First-principles data

Y2GeSiO7 (Cm), +2% (001) biaxial strain by DFT-PBEsol -> energy relative to the unstrained structure 5.842 meV/atom, average in-plane stress (σ_xx + σ_yy)/2 (tensile > 0) 3.562 GPa
marcasite-type NiSb2, +2.4% equibiaxial strain in (001), other strain components zero by DFT-PBE (remark: doubtful) -> energy relative to the unstrained structure 15.28 meV/atom
MgCd2S3 (P63mc), -2% (10-10) biaxial strain by DFT-r2SCAN -> energy relative to the unstrained structure 5.241 meV/atom, average in-plane stress (σ_xx + σ_yy)/2 (tensile > 0) -1.605 GPa
MnGeO4 (Cmmm), +2% equibiaxial strain in (001), other strain components zero by PET-OMat-S (machine-learned potential) -> energy relative to the unstrained structure 9.341 meV/atom, average in-plane stress (σ_xx + σ_yy)/2 (tensile > 0) 7.137 GPa
MgZnO2 (P3m1), +2.4% biaxial strain in the (0001) plane, other dimensions held by rigid-ion Morse (force field) -> energy relative to the unstrained structure 12.62 meV/atom, average in-plane stress (σ_xx + σ_yy)/2 (tensile > 0) 6.715 GPa
MnAs2O6 (P-31m), -2.4% uniaxial strain along [11-20] by SevenNet-0 (machine-learned potential) -> energy relative to the unstrained structure 4.346 meV/atom, uniaxial normal stress (compression negative) -5.278 GPa
Ni2GeSi (Pmc21), +3% (001) biaxial strain by optB86b-vdW (remark: doubtful: it includes the strain energy of another functional's geometry) -> energy relative to the unstrained structure 7.739 meV/atom
rutile TiO2 (P42/mnm), uniaxial ε_[100] = +2%, ε_⊥ = 0 by GFN1-xTB (tight binding) -> energy relative to the unstrained structure 2.238 meV/atom, uniaxial normal stress (compression negative) 3.820 GPa
SnSi2Ge3 (I-4m2), [100], [001] shear strain component = +2.4% by DFT-HSE06 (remark: doubtful: it includes the strain energy of another functional's geometry) -> energy relative to the unstrained structure 2.573 meV/atom
Pb2Cd2SnTe5 (R3m), +1.5% (0001) biaxial strain by DFT-r2SCAN -> energy relative to the unstrained structure 2.897 meV/atom, average in-plane stress (σ_xx + σ_yy)/2 (tensile > 0) 1.030 GPa
ScYO3 (R3c), -2.25% uniaxial strain parallel to [0001] by PET-MAD-S 1.6 (machine-learned potential) -> energy relative to the unstrained structure 3.229 meV/atom, uniaxial normal stress (compression negative) -3.620 GPa
SrSn2As2 (R-3m), +1.6% (0001) biaxial strain by DFT-r2SCAN -> energy relative to the unstrained structure 4.648 meV/atom, average in-plane stress (σ_xx + σ_yy)/2 (tensile > 0) 1.671 GPa